Computed values

Q: What does HSE06 give for the (C_N + V_N) complex in boron nitride (BN) (F4̄3m) (charge -1, spin 1/2, about Cs symmetry, nucleus: B with 4 N at 1.54 to 1.57 Å, 5.16 Å from the atom with the most spin, mean of 2 alike)?
A: The e²qQ/h for ¹¹B is -0.31 MHz, the asymmetry parameter of the electric-field-gradient (EFG) tensor is 0.11, the ∫(ρ↑ − ρ↓) dV over the atom's Voronoi cell is 0.009 electrons, the net s-electron spin within the atom's projector augmented-wave sphere is 0.002 electrons and the spin-up minus spin-down p occupation in the atom's PAW sphere is 0.005 electrons.